Crystal; Space group; Case; Functional; Remark; Result
reaction Rh(acac)3* → Rh(CH3C(O)CHC(CH2)O)(acac)2* + H* on Rh(111) precovered with 5.1 O per nm²; -; 1.57 nm² cell, acac: acetylacetonate; rev-vdW-DF2; "this method missed its lab check on clean surfaces' barriers; any barrier to entering the layer is left out"; apparent activation barrier, referenced to the gas-phase reactant -1.23 eV
SiH4 adsorbed on the Si-terminated Mo5Si3(110) surface; -; -; rev-vdW-DF2; "this method missed its lab check; some starts fell apart, so it may be short-lived"; binding energy to the surface (negative if bound) -1.12 eV
alpha-As2Te3; C2/m, #12; Sn substituting for As (Sn_As), at the 4i position with 6 Te nearest neighbours at 2.87 Å on average; HSE06; "spin-orbit coupling matters here, and is left out; a charge may not be stable; this method missed its lab check"; "(1+/0) donor level above the valence band 0.44 eV; (1+/0) donor level below the conduction band 0.32 eV; (0/1−) acceptor level above the valence band 0.48 eV; (0/1−) acceptor level below the conduction band 0.28 eV"
O vacancy close to the Si(001)/SiO2 interface; -; 0.2 Å deep on the Si side of interface 2, 2 Si bonds at the site; TASK; "one site in one model; one charge is only metastable; the same calculation in HSE06 missed its lab check"; "+2/+1 CTL with respect to the VBM of Si -0.51 eV; +2/0 CTL with respect to the VBM of Si -1.05 eV; +1/0 CTL with respect to the VBM of Si -1.60 eV"
clean Si(001)-2×1; -; reaction SiH3CH3(g) → SiH2CH3* + H* (dissociative adsorption) at the two atoms of one dimer (bare Si and bare Si), 2.36 nm² cell; RPBE//r2SCAN+rVV10; r2SCAN+rVV10 missed its lab check on barriers; "transition-state energy relative to the adsorbed state 0.21 eV; ETS − E(separated reactants) 0.28 eV; activation energy for the back reaction 1.95 eV; ΔE‡_overall, largest rise from any state to a subsequent one 0.28 eV"
Au_Pd point defect in a free-standing Cairo-pentagonal PdS2 monolayer; -; -; r2SCAN+rVV10; not checked against measurements; formation energy when neutral (from fcc Au and fcc Pd) 1.47 eV
Ag at the coincidence interface of Cu(001) with TiN(001); -; one solute atom per 0.83 nm², matched at 13:9 surface cells, rotated by 33.7°, TiN strained by 1.5% and 1.5%; RPBE; "not checked against measurements; an idealized interface, with no sites tried inside the TiN"; minimum segregation energy over all sites, relative to a substitutional site in bulk Cu (negative if bound) -0.54 eV
H⁺ release from C3H7NO3 forming C3H6NO3⁻ in aqueous medium; -; ligand, in any protonation state: L-serinate; LC-ωPBE-D3(BJ)/SMD//B3LYP-D4 with no outer waters and a literature proton hydration energy; "the same calculation in ωB97M-V/SMD missed its lab check; the method's mean absolute error on like measurements is 3.8 log units"; ionisation constant pKa at 25 °C 12.3
O vacancy near the Al2O3/4H-SiC(0001) interface; -; depth 3.1 Å in a-Al2O3 from interface 2 with the C face (000-1) of 4H-SiC, site with 3 Al neighbours; HSE06; one site in one model; "net spin magnetic moment in charge state +2 0.00 Bohr magnetons; shortest Al···Al separation across the vacancy, charge state +2 3.12 Å"
otherwise H-covered 4H-SiC(000-1) with bilayer steps; -; reaction Cl* + H* → HCl(g) (recombinative desorption) at an atom of a step's edge and a top atom bonded to it (Si-Cl and C-H), 2.62 nm² cell; r2SCAN+rVV10; "this method missed its lab check on barriers; the saddle may be that of another motion"; "ΔE‡ 3.70 eV; reverse activation energy from the adsorbed products 0.10 eV; ΔE‡_overall, largest rise from any state to a subsequent one, desorption step included 3.96 eV"
SiCl3N(CH3)2 adsorbed on Ni/Si-terminated NiSi(111); -; -; optB88-vdW//rev-vdW-DF2; the same calculation in rev-vdW-DF2 missed its lab check; "binding energy to the surface (negative if bound) -0.81 eV; formation energy, gas references CH4, NH3, SiH4, HCl and H2 -2.02 eV"
surface reaction CH3CH(CH3)NC(CH3)N_ads → CH3C(CH3)NC(CH3)N_ads + H_ads on NiAl(110), Al/Ni termination; -; -; optB88-vdW//rev-vdW-DF2; not checked against measurements; reaction energy with each species adsorbed separately 0.76 eV
α-quartz SiO2; -; Ag substituting for Si (Ag_Si); G₀W₀@r2SCAN + r2SCAN relaxation energies; "less sure for a partly filled d or f shell; an unsure finite-size correction; the host's gap may be too narrow; not converged with the cell's size; not checked against measurements"; "(1−/2−) double acceptor level above the valence band 5.43 eV; (2−/3−) triple acceptor level above the valence band 7.64 eV"
clean, distorted cubic TaN(100) surface; -; "surface Ta atom (bonded to 5 N and H, and to C of the adsorbate; 0.7 Å below the adsorbate-free surface's top heavy atom) beside intact adsorbed SiMe2(NMe2)2, coverage 0.65 × 10¹⁴ cm⁻²"; r2SCAN+rVV10; "the thin slab distorts; the surface is metastable, as it has a lower form; partly dissociated, with a bond stretched by over 18%"; "d_min(Ta–N) 2.16 Å; largest bond length d(Ta–N) 2.34 Å; Ta–H bond length 2.27 Å; Ta–C bond length to the adsorbate 2.81 Å"
4-atom Ag nanocluster on a single-layer 1T-HfS2 nanosheet; -; most stable cluster geometry obtained, surface reaction not included; rev-vdW-DF2; the same calculation in r2SCAN+rVV10 missed its lab check; "cluster binding energy per atom vs. separated adatoms on the surface (positive = bound) 0.39 eV; reaction energy for cluster(N) → cluster(N−1) + isolated adatom, all adsorbed 0.41 eV; E_form per atom (vs. bulk metal) 1.06 eV; cohesive energy per atom of the adsorbed cluster, including its bonding to the surface, vs. free atoms (positive = bound) 1.70 eV; energy to split into supported clusters of 2 and 2 atoms 1.58 eV"
beta-Si3N4 (0001) with 6.0 OH and 6.0 NH groups per nm²; -; reaction O-H* + MoCp2H2 → O-MoH(C5H5)2* + H2 (MoCp2H2 = bis(cyclopentadienyl)dihydridomolybdenum), cell footprint 1.50 nm²; optB88-vdW//r2SCAN+rVV10; "not checked against measurements; the slab has a lower form"; "ΔE_rxn (separated reactants → adsorbed products) -0.82 eV; reaction energy from the separated reactants to the separated products -0.72 eV; desorption energy of the gaseous by-product 0.10 eV"
gaseous PdCl⁻; -; singlet, anion of: palladium monochloride; ωB97X-D3(BJ); -; "net atomic charge of palladium in the Hirshfeld scheme -0.26 e; net atomic charge of chlorine in the Hirshfeld scheme -0.74 e"
isolated Ir adatom at an Cu-alloyed B-type step edge on Ir(111) (Cu in alternate edge sites); -; -; transition-state theory on PBEsol with r2SCAN+rVV10's prefactor; "the same calculation in r2SCAN+rVV10 missed its lab check on barriers; the adatom is metastable, as it's lower once it enters or rearranges the surface; the added element's arrangement is assumed"; "per-path rate constant for interlayer hopping down the step at 25 °C 2.2e-11 s⁻¹; per-path rate constant for interlayer hopping down the step at 100 °C 9.4e-07 s⁻¹; per-path rate constant for interlayer hopping down the step at 250 °C 0.18 s⁻¹; per-path rate constant for interlayer hopping down the step at 400 °C 150 s⁻¹"
low-density non-crystalline InGaZnO4 (mass density 4.75 g/cm³); -; "In atom (neighbours O at 2.04, 2.06, 2.13, 2.21 and 2.23 Å; nearest metal Ga at 3.13 Å), pristine, quenched model 6"; HSE06 ΔSCF on r2SCAN geometries; "not checked against measurements; a learned potential made the glass"; ΔBE(In 3d) relative to the In mean in the defect-free film -0.45 eV
Cu; Fm-3m, #225; Ti_Cu–S_Cu defect pair, 108 atoms in the defect-free supercell; r²SCAN; this method missed its lab check on indium's pairs in Cu and Ag; maximum binding energy among the configurations examined (attraction positive) 0.359 eV
clean InP(110) surface; -; neutral Zn atom on In's site, cell cross-section 1.47 nm² parallel to the surface; rev-vdW-DF2//r2SCAN+rVV10; "r2SCAN+rVV10 missed its lab check; may include the trapping of the dopant's carrier"; "E_seg (layer 6 → top layer), negative if favorable -0.01 eV; E(layer 2) − E(layer 6) 0.18 eV; ΔE_seg from layer 6 to layer 3, negative when the atom prefers layer 3 0.00 eV; segregation energy from the sixth to the fourth atomic layer, negative if favourable -0.01 eV"
OH-terminated amorphous Al2O3 (7.2 OH nm⁻²); -; reaction O-H* + MoO2Br2 → O-MoOBr2(OH)*, 1.11 nm² supercell, gas pressure 10 Pa; transition-state theory on r2SCAN+rVV10; "this method missed its lab check on sticking probabilities; includes a surface proton's move; one patch of a glass that a learned potential made; the slab has a lower form; with estimated vibrations"; "log10 of the pre-exponential factor for the reaction from the adsorbed state in s⁻¹ at 250 °C 13.3; log10 of the rate constant from the adsorbed state in s⁻¹ at 250 °C 4.2"
dissociation of adsorbed SiH3OC(CH3)(CHC(CH3)(O)) into adsorbed SiH2OC(CH3)(CHC(CH3)(O)) and an adsorbed H atom on the Co/Si-terminated (100) surface of CoSi; -; -; rev-vdW-DF2; "this method missed its lab check; it probably has a faster way to split"; apparent activation barrier, referenced to the gas-phase reactant -2.72 eV
AlN(10-10), with one NH2 on each top Al and one H on each top N; -; band of the scissor of NH2 bonded to Al (one mode per cell) at the reacting site after the step N-H* + Hf(NEtMe)4 → N-Hf(NEtMe)3* + HNEtMe, 0.9 nm² cell; PBEsol; "not checked against measurements; the product may have lower forms"; IR intensity per cell from the dynamic dipole normal to the surface 5.2 km/mol
tetragonal P42/nmc ZrO2 co-doped with La on 12.5% of cation sites and F on 6.25% of anion sites; -; zero pressure, one Zr28La4O60F4 SQS; r2SCAN+rVV10; "not checked against measurements; the tetragonal cell is distorted, and is tetragonal only on average"; "shortest pseudocubic lattice parameter 5.181 Å; pseudocubic lattice parameter bpc, with apc ≤ bpc ≤ cpc 5.183 Å; longest pseudocubic axis 5.253 Å"
amorphous In-Zn oxide (In:Zn = 5:1); -; In atom (bonded to 6 O at 2.13 to 2.20 Å), defect-free, quenched sample 2; LAK on r2SCAN geometries; "such values missed their lab check, which had only other elements; a learned potential made the glass"; ¹¹⁵In C_Q -99 MHz
one B atom on free-standing monolayer h-BN with a single B vacancy; -; landing-site geometry; HSE06-D3(BJ) on r2SCAN+rVV10 geometries; -; calculated electronic bandgap at the Gamma point (periodic sheet, 71 atoms) 5.65 eV
gas-phase reaction SiH3(iBu) → SiH2 + isobutane; -; -; ωB97M(2)//PBE0-D3(BJ); -; reaction enthalpy ΔHr at T = 298 K 220.1 kJ mol⁻¹
amorphous In-Ga-O with In:Ga = 1:5; -; "O atom (bonded to 2 Ga; to 3 Ga without the defect; 2.82 Å from the defect) at interstitial H (charge -1; as a hydroxyl; nearest metals Ga at 2.5 Å, In at 2.6 Å, Ga at 2.7 Å, Ga at 3.0 Å and Ga at 3.1 Å)"; HSE06 on r2SCAN geometries; "such values missed their lab check; a learned potential made the glass; metals trap two of the electrons, and in HSE06 such forms are almost never as stable as charge +1"; ¹⁷O quadrupole coupling constant (C_Q) -5.22 MHz
SiMe3Cl adsorbed on W(110), with half a layer of O in threefold hollows (2×1); -; coverage 0.88 per nm², intact; r2SCAN+rVV10; "not checked against measurements; at best metastable, as a reacted form is lower in r2SCAN+rVV10"; ΔE_ads (negative means binding) -0.65 eV
Ta_5 cluster adsorbed on a freestanding MoS2 monolayer with a top-side S vacancy concentration of 1/16; -; before reaction with the surface; rev-vdW-DF2; "the same calculation in r2SCAN+rVV10 missed its lab check; rests on an intact structure that is metastable against reacting with the surface; the flat form isn't level"; energy of the heaped or upright form less the flat-lying form -1.11 eV
S substituting for Co at the coincidence interface of Si-terminated CoSi2(111) with Ta-terminated WC-type TaN(0001); -; Co-site substitutional solute 1.5 Å off the interface plane, 1 solute per 0.86 nm², 7:12 surface-cell ratio, 10.9° in-plane rotation, TaN under -2.2% and -2.2% strain; r²SCAN; "not checked against measurements; an idealized interface, with no sites tried inside the TaN"; energy change on moving the solute from a substitutional site in bulk CoSi2 to the segregation site 0.83 eV